Calculated properties

formula, case, theory, remark, result
"OH-covered monoclinic HfO₂(1̄11) (2.3 terminal OH nm⁻², 2.3 bridging OH nm⁻²)", "band of the skeletal bend at Mo bonded to Cl and four O (mixed with the skeletal bend at Hf bonded to seven O; one mode per cell) at the reacting site before the step O-H* + O-MoO2Cl* → (O)2MoO2* + HCl (earlier: MoO2Cl2 binds at O-H and loses Cl as HCl), 1.3 nm² per periodic cell", PBEsol, "such values missed their lab check in r2SCAN+rVV10; other bonds also changed, which the equation doesn't show; less sure, as it couples to atoms that were held", harmonic wavenumber 291 cm-1
bare TiN(100), "reaction WCl5 → WCl4* + Cl* (dissociative adsorption), 1.16 nm² cell", r²SCAN+rVV10, its electronic state is in doubt, Bader charge of the reacting Ti atom at the transition state 1.77 e; Bader charge of the reacting N atom at the transition state -1.79 e; Bader charge of the reacting W atom at the transition state 1.50 e; Bader charge of the reacting Cl atom at the transition state -0.67 e
(110) facet of CuCl, "ligand transfer Cl* + Si(CH3)3(NMe2) → NMe2* + SiCl(CH3)3, which hands NMe2 to a top Cu atom (originally bonded to 3 Cl), 1.60 nm² slab cell", r²SCAN+rVV10, "the whole slab distorted, so it may not be the real surface", Bader charge of the reacting Cl atom at the transition state -0.71 e; Bader charge of the reacting Si atom at the transition state 2.85 e; Bader charge of the reacting N atom at the transition state -1.09 e
wurtzite-type AlN with gallium substituted on 8.33% and yttrium on 8.33% of the cation sites, "unstressed, disorder represented by a single Al₄₀Ga₄Y₄N₄₈ quasirandom cell", HSE06 on r²SCAN+rVV10 geometries, this method missed its lab check, calculated band gap (counting any defect levels) 4.69 eV